compound	space group	case	functional	remark	result
amorphous indium gallium zinc oxide with an atomic ratio of In:Ga:Zn = 3:1:1	-	O atom (bonded to 2 In, 1 Ga and 1 Zn; 2.92 Å from the defect) at interstitial H (charge -1; as H on metal; nearest metals In at 1.7 Å, In at 2.1 Å, In at 3.1 Å, In at 3.5 Å and Ga at 4.0 Å)	LAK on r2SCAN geometries	such values missed their lab check; a learned potential made the glass; usually not the lowest form at this charge; includes a lasting rearrangement of the glass	C_Q(¹⁷O) -2.00 MHz
C	#227	Fe(C), net magnetization 0 μB (q = 0), 1 μB (q = -1)	HSE	-	ΔQ in the one-dimensional configuration coordinate diagram (0/-1) 0.86 amu^½ Å; largest shift in atomic position between the relaxed 0 and -1 charge states 0.11 Å
wurtzite ZnO	-	F(O), charge state +1	HSE	-	fluorine–zinc distance for the 3 closest zinc neighbors 2.17 Å; F–Zn stretching force constant for the 3 nearest Zn neighbors 0.6 eV/Å²; interatomic distance r(F–Zn) to the 4th closest Zn atom 2.23 Å; F–Zn stretching force constant for the 4th nearest Zn atom 0.0 eV/Å²
Cd on B's site in free-standing monolayer h-BN	-	-	HSE	-	ground-state charge for electron chemical potential at midgap -1 e; most positive stable charge state 1 e; most negative stable charge state -1 e
amorphous-phase InGaZnO₄	-	O atom (bonded to 2 In and 1 Ga; to 3 In and 1 Ga without the defect; 3.47 Å from the defect) at interstitial H (charge -1; as a hydroxyl; nearest metals Ga at 2.4 Å, Ga at 2.6 Å, Zn at 2.9 Å, In at 2.9 Å and Zn at 3.0 Å)	LAK on r2SCAN geometries	such values missed their lab check; a learned potential made the glass; it may ionize in a larger cell; metals trap two of the electrons, and in HSE06 such forms are almost never as stable as charge +1; includes a lasting rearrangement of the glass	C_Q(¹⁷O) 4.11 MHz
gaseous RhOBr2⁺	-	triplet, cation of: dibromooxorhodium	ωB97X-D3(BJ)	-	Rh partial atomic charge (Hirshfeld) 0.66 e; O partial atomic charge (Hirshfeld) -0.07 e; net charge on each Br atom from Hirshfeld population analysis 0.21 e; Hirshfeld spin density on Rh 0.84; Hirshfeld spin density on O 0.47; Hirshfeld spin density on each bromine atom 0.34
H-covered Si(001)-2×1 with rebonded SB steps	-	reaction H* + H* → H2(g) (recombinative desorption) at the two atoms of the upper terrace's last dimer (Si-H and Si-H), 4.73 nm² cell	HSE06-D3(BJ)//r2SCAN+rVV10	r2SCAN+rVV10 missed its lab check on barriers; a bare dimer is flat rather than buckled in some state	Ea 2.58 eV; Ea,rev (from adsorbed products) 0.55 eV
non-crystalline Ga-Zn oxide of metal composition Ga:Zn = 2:1	-	Ga atom (neighbours O at 1.83, 1.88 and 1.90 Å; H at 1.54 Å; nearest metal Ga at 2.94 Å; 1.54 Å from the defect) at an O vacancy holding one H (charge 0; as H on metal; the missing O was bonded to 2 Ga and 1 Zn; nearest metals Ga at 1.8 Å, Ga at 2.1 Å, Zn at 2.4 Å, Ga at 3.6 Å and Ga at 3.6 Å)	r²SCAN	not checked against measurements; a learned potential made the glass; it may ionize in a larger cell; this method's Ga and In couplings were 30 to 70% too small in two measured radicals; the isotropic part lacks core polarization; this form is never the stable one in HSE06	⁶⁹Ga isotropic hyperfine coupling constant 161 MHz; principal value of A(⁶⁹Ga) with the smallest magnitude 152 MHz; principal value of A(⁶⁹Ga) with the second-largest magnitude 153 MHz; gallium-69 principal hyperfine parameter A of largest magnitude 178 MHz